Task: estimate the r2SCAN+rVV10 result for 2H-tungsten diselenide (remark: the highest of several in any direction).
Answer: LO phonon at Γ 309 cm⁻¹